DFT results

With transition-state theory on r²SCAN+rVV10, we obtain for WOCl4 adsorbed on clean TiN(100) surface (1.16 nm² cell, gas at 10 Pa) (remark: not checked against measurements) a log10(θ) at adsorption-desorption equilibrium for the intact molecule, 250 °C, reactions ignored of 0.0.